Q: What does HSE06 with spin-orbit coupling where it matters, over all directions give for ordered CdSe0.2S0.8 (P2_1) (carriers: electrons)?
A: The electron band mass is 0.17 m₀.

Task: estimate the HSE06 with spin-orbit coupling where it matters, over all directions result for AgCuZnGeTe4 (I-4).
Answer: electron band mass 0.18 m₀

Q: What does HSE06 with spin-orbit coupling where it matters, over all directions give for Sr3Ga2N4 (Pnna) (carriers: electrons)?
A: The electron band mass is 0.28 m₀.

Task: estimate the r2SCAN result for As14 O24 W1 (P1).
Answer: electron band mass 6.57 m₀

Task: estimate the r2SCAN+rVV10, without spin-orbit coupling, over all directions result for anhydrous magnesium perchlorate (P2_1/c).
Answer: electron band mass 0.69 m₀

Task: estimate the r2SCAN+rVV10 result for Ag2 Ge1 S1 Te2 (Cmc2_1).
Answer: electron band mass 0.12 m₀

Task: estimate the HSE06 with spin-orbit coupling where it matters, over all directions result for Tl2Hg3Te4 (C2/c).
Answer: electron band mass 0.19 m₀

Task: estimate the r2SCAN+rVV10, without spin-orbit coupling, over all directions result for CdGeN2 (Pna21).
Answer: electron band mass 0.16 m₀

Task: estimate the r2SCAN, without spin-orbit coupling, over all directions result for cubic lutetium sesquioxide.
Answer: electron band mass 0.45 m₀

Task: estimate the HSE06 with spin-orbit coupling where it matters, over all directions result for Ag2 Be1 Ge1 Se4 (I-4).
Answer: electron band mass 0.17 m₀

Task: estimate the HSE06 with spin-orbit coupling where it matters, over all directions result for ordered MgSnAs0.5P1.5 (C2).
Answer: electron band mass 0.16 m₀

Q: What does r2SCAN+rVV10, without spin-orbit coupling, over all directions give for B4 Mo1 Y1 (Pbam)?
A: The electron band mass is 0.55 m₀.